DFT results

Task: estimate the GLLB-SC result for tetragonal KGa3 in I-4m2, #119.
Answer: computed band gap in GLLB-SC 0.61 eV